First-principles data

CoSi2 (space group Fm-3m), fluorite-type structure, under a constant hydrostatic tension of 2 GPa, in tension along [100], other stresses relaxed, stress and strain counted from the hydrostatic state
functional: DFT-r2SCAN
remark: run without spin, though a magnetic state lies lower at the highest stress; past the first instability in r2SCAN
ε_trans along [010] at ε_axial = +15%: -4.8 %
ε_trans along [010] at ε_axial = +17.5%: -5.5 %
ε_trans along [010] at ε_axial = +20%: -6.0 %
ε_trans along [010] at ε_axial = +22.5%: -6.5 %
ε_trans along [010] at ε_axial = +25%: -6.9 %
ε_trans along [010] at ε_axial = +27.5%: -7.3 %

GaN (space group P63mc), wurtzite structure, under a constant hydrostatic tension of 2 GPa, in tension along [2-1-10], other stresses relaxed, stress and strain counted from the hydrostatic state
functional: DFT-r2SCAN
ε_trans (⊥ load, ⊥ [0001]) at ε_axial = +15%: -5.0 %
ε_trans (⊥ load, ⊥ [0001]) at ε_axial = +17.5%: -5.8 %
ε_trans (⊥ load, ⊥ [0001]) at ε_axial = +20%: -6.8 %
ε_trans (⊥ load, ⊥ [0001]) at ε_axial = +22.5%: -7.8 %
ε_trans (⊥ load, ⊥ [0001]) at ε_axial = +25%: -9.0 %
ε_trans (⊥ load, ⊥ [0001]) at ε_axial = +27.5%: -10.6 %

WSi2 (space group I4/mmm), C11b structure, in compression along [100], other stresses relaxed
functional: DFT-r2SCAN
remark: past the first instability in r2SCAN
lateral strain in the [010] direction at 12% axial compression: 4.2 %
lateral strain in the [010] direction at 14% axial compression: 5.5 %
lateral strain in the [010] direction at 14.5% axial compression: 6.0 %

Al1 N1 (space group P6₃mc), ordered alloy with phosphorus at a site fraction x = 1/8 on the nitrogen sublattice, hexagonal wurtzite, P3m1-symmetric Al₈N₇P cell with no net charge, stretched along [0001], free of lateral and shear stress
functional: DFT-r2SCAN
ε_trans (⊥ load, ⊥ [2-1-10]) at ε_axial = +1%: -0.2 %
ε_trans (⊥ load, ⊥ [2-1-10]) at ε_axial = +2.5%: -0.5 %
ε_trans (⊥ load, ⊥ [2-1-10]) at ε_axial = +5%: -0.8 %
ε_trans (⊥ load, ⊥ [2-1-10]) at ε_axial = +7.5%: -1.1 %
ε_trans (⊥ load, ⊥ [2-1-10]) at ε_axial = +10%: -1.4 %
ε_trans (⊥ load, ⊥ [2-1-10]) at ε_axial = +11.2%: -1.5 %

Al1 Ni1 (space group Pm-3m), uniaxial tension along [100] superimposed on a constant hydrostatic pressure of 4 GPa, other stress components relaxed, stress and strain relative to the hydrostatic state
functional: DFT-r2SCAN
ε_trans along [010] at ε_axial = +15%: -5.6 %
ε_trans along [010] at ε_axial = +17.5%: -6.4 %
ε_trans along [010] at ε_axial = +20%: -7.2 %
ε_trans along [010] at ε_axial = +22.5%: -8.0 %
ε_trans along [010] at ε_axial = +25%: -8.6 %
ε_trans along [010] at ε_axial = +27.5%: -9.2 %

Rh (space group Fm-3m), compressed along the [111] axis, cell otherwise free to relax
functional: DFT-r2SCAN
remark: run without spin, though a magnetic state lies lower at the highest stress; past the first instability in r2SCAN
transverse strain perpendicular to the loading direction and to [1-10] at 12% compressive strain: 4.6 %
transverse strain perpendicular to the loading direction and to [1-10] at 14% compressive strain: 6.1 %
transverse strain perpendicular to the loading direction and to [1-10] at 15% compressive strain: 7.2 %
transverse strain perpendicular to the loading direction and to [1-10] at 15.5% compressive strain: 7.7 %
transverse strain perpendicular to the loading direction and to [1-10] at 16% compressive strain: 8.3 %
transverse strain perpendicular to the loading direction and to [1-10] at 16.5% compressive strain: 8.9 %

TiN (space group Fm-3m), under a constant hydrostatic tension of 2 GPa, in tension along [100], other stresses relaxed, stress and strain counted from the hydrostatic state
functional: DFT-r2SCAN
remark: past the first instability in r2SCAN
ε_trans along [010] at ε_axial = +10%: -1.5 %
ε_trans along [010] at ε_axial = +12.5%: -1.8 %
ε_trans along [010] at ε_axial = +15%: -2.1 %
ε_trans along [010] at ε_axial = +17.5%: -2.4 %

As1 Ga1 (space group F-43m), [100] tensile deformation with full transverse and shear relaxation
functional: DFT-r2SCAN
ε_trans (⊥ load, ⊥ [010]) at ε_axial = +1%: -0.3 %
ε_trans (⊥ load, ⊥ [010]) at ε_axial = +2.5%: -0.7 %
ε_trans (⊥ load, ⊥ [010]) at ε_axial = +5%: -1.4 %
ε_trans (⊥ load, ⊥ [010]) at ε_axial = +7.5%: -1.9 %
ε_trans (⊥ load, ⊥ [010]) at ε_axial = +10%: -2.4 %
ε_trans (⊥ load, ⊥ [010]) at ε_axial = +12.5%: -2.8 %

Mo1 Si2 (space group I4/mmm), C11b crystal stretched along [001] under a constant background P = −2 GPa, stress and strain given as increments from the hydrostatic state, all other stress increments relaxed to zero
functional: DFT-r2SCAN
ε_trans along [100] at ε_axial = +1%: -0.2 %
ε_trans along [100] at ε_axial = +2.5%: -0.4 %
ε_trans along [100] at ε_axial = +5%: -0.8 %
ε_trans along [100] at ε_axial = +7.5%: -1.1 %

Ta (space group Im-3m), under a constant hydrostatic tension of 2 GPa, in tension along [111], other stresses relaxed, stress and strain counted from the hydrostatic state
functional: DFT-r2SCAN
remark: the structure may change to another form before the highest stress
ε_trans along [1-10] at ε_axial = +9.4%: -3.1 %
ε_trans along [1-10] at ε_axial = +10%: -3.4 %
ε_trans along [1-10] at ε_axial = +12.5%: -4.1 %
ε_trans along [1-10] at ε_axial = +15%: -4.7 %
ε_trans along [1-10] at ε_axial = +17.5%: -5.2 %

Si (space group Fd-3m), under a constant hydrostatic pressure of 8 GPa, in tension along [100], other stresses relaxed, stress and strain counted from the hydrostatic state
functional: DFT-r2SCAN
ε_trans (⊥ load, ⊥ [010]) at ε_axial = +1%: -0.3 %
ε_trans (⊥ load, ⊥ [010]) at ε_axial = +2.5%: -0.8 %
ε_trans (⊥ load, ⊥ [010]) at ε_axial = +5%: -1.5 %
ε_trans (⊥ load, ⊥ [010]) at ε_axial = +7.5%: -2.1 %
ε_trans (⊥ load, ⊥ [010]) at ε_axial = +10%: -2.7 %
ε_trans (⊥ load, ⊥ [010]) at ε_axial = +12.5%: -3.3 %

Al1 Ru1 (space group Pm-3m), compressed along the [111] axis, cell otherwise free to relax
functional: DFT-r2SCAN
lateral strain in the [1-10] direction at 0.8% axial compression: 0.2 %
lateral strain in the [1-10] direction at 2% axial compression: 0.5 %
lateral strain in the [1-10] direction at 4% axial compression: 1.0 %
lateral strain in the [1-10] direction at 6% axial compression: 1.5 %
lateral strain in the [1-10] direction at 8% axial compression: 2.0 %
lateral strain in the [1-10] direction at 10% axial compression: 2.5 %

Cu (space group Fm-3m), [100] tensile deformation with full transverse and shear relaxation
functional: DFT-r2SCAN
remark: past the first instability in r2SCAN
ε_trans along [010] at ε_axial = +35%: -6.2 %
ε_trans along [010] at ε_axial = +37.5%: -6.4 %
ε_trans along [010] at ε_axial = +40%: -6.5 %
ε_trans along [010] at ε_axial = +42.5%: -6.6 %
ε_trans along [010] at ε_axial = +45%: -6.7 %

W (space group Im-3m), in tension along [211], other stresses relaxed
functional: DFT-r2SCAN
ε_trans along [01-1] at ε_axial = +15%: -5.4 %
ε_trans along [01-1] at ε_axial = +16.2%: -6.2 %
ε_trans along [01-1] at ε_axial = +17.5%: -6.9 %
ε_trans along [01-1] at ε_axial = +18.8%: -7.8 %
ε_trans along [01-1] at ε_axial = +20%: -9.2 %

Au (space group Fm-3m), [111] tensile deformation with full transverse and shear relaxation
functional: DFT-r2SCAN
remark: past the first instability in r2SCAN
ε_trans along [1-10] at ε_axial = +7.5%: -2.4 %
ε_trans along [1-10] at ε_axial = +10%: -3.0 %
ε_trans along [1-10] at ε_axial = +12.5%: -3.5 %
ε_trans along [1-10] at ε_axial = +15%: -4.0 %
ε_trans along [1-10] at ε_axial = +16.7%: -4.2 %
ε_trans along [1-10] at ε_axial = +17.5%: -4.3 %

N1 Ta1 (space group P-6m2), WC-type crystal, [0001] tensile test, cell otherwise free to relax
functional: DFT-r2SCAN
remark: past the first instability in r2SCAN
ε_trans along [2-1-10] at ε_axial = +32.5%: -1.8 %
ε_trans along [2-1-10] at ε_axial = +35%: -1.8 %
ε_trans along [2-1-10] at ε_axial = +37.5%: -2.0 %